DFT results

HSE gives Sn2Ta2O7 [P1, triclinic] a calculated lowest direct bandgap of 1.84 eV.
r²SCAN+rVV10 predicts that PbTiI6 [P-3m1, trigonal] has a calculated lowest direct bandgap of 1.92 eV.